Computed values

| Crystal | Space group | System | Theory | CBM effective mass [m_0] |
|---|---|---|---|---|
| Sn₂S₃Se | Imm2, no. 44 | ε_[100] = +1.2%, uniaxial | r2SCAN meta-GGA | 0.40 |
| ferroelectric orthorhombic HfO₂ | - | under biaxial strain of -2% in the (001) plane | DFT (PBE) | 2.16 |